First-principles data

[r2SCAN meta-GGA] CaZnGe [P63/mmc], (0001) surface (remark: on (0001), N next to Ca, H to Ca and Ge): r2SCAN NH3* dissociation barrier = 0.67 eV, ETS for NH3 dissociation in r2SCAN = -0.21 eV, r2SCAN energy of NH3 fragments coadsorbed on neighboring sites = -1.49 eV